Calculated properties

HISS run on Hf₂TiS₆, nanosheet finished: ionization potential = 7.27 eV
r²SCAN run on RbNbAsO₅Cl in P4/nmm, (100) surface, 13.4 Å thick finished: ionization potential = 7.75 eV
HISS run on antifluorite Mg2Ge in Fm-3m, (110) surface, 6.7 Å film finished: ionization potential = 4.29 eV
LDA run on CaSn₂O₃ in Pnma, nanosheet, number of layers: 2 finished: ionization potential = 5.08 eV
HISS run on scandium chromite in Pnma, (001) surface, 7.5 Å thick (remark: not the ground state) finished: ionization potential = 7.06 eV
r²SCAN+D3(BJ)-ATM run on monoclinic double perovskite Sr₂InNbO₆, (010) surface, 8.6 Å thick finished: ionization potential = 5.91 eV
HISS run on Mg₂CdZn₂Se₅ in Imm2, (100) surface, 6.2 Å thick finished: ionization potential = 6.70 eV
GGA-PBEsol run on CrAsTe in Pca2₁, (100) surface, 9.4 Å thick finished: ionization potential = 4.80 eV
GGA-PBEsol run on NaCoF₃ in Cmcm, (110) surface, 8.5 Å thick (remark: doubtful: the cell isn't fully relaxed) finished: ionization potential = 4.61 eV
r²SCAN run on SrMn₂F₆ in P3̄1m, (101̄1) surface, 7.0 Å thick finished: ionization potential = 4.83 eV
HISS run on Cs₂TlVSe₄ in I4̄2m, (001) surface, 11.5 Å thick finished: ionization potential = 5.50 eV
GGA-PBEsol run on Ga₃NPAs in Imm2, (100) surface, 7.4 Å thick finished: ionization potential = 4.76 eV
mBEEF run on monazite-type lead selenate, (001) surface, 10.5 Å thick finished: ionization potential = 8.09 eV
r²SCAN run on Cs₂SnCl₂I₂ in I4/mmm, (100) surface, 11.1 Å thick finished: ionization potential = 5.13 eV
HSEsol run on Bi₂Sb₄SeTe₈ in Cm, nanosheet, number of layers: 2 (remark: doubtful) finished: ionization potential = 5.08 eV
PBEsol+D3 run on MgZn₂N₂ in P3̄m1, (101̄1) surface, 10.2 Å thick finished: ionization potential = 3.59 eV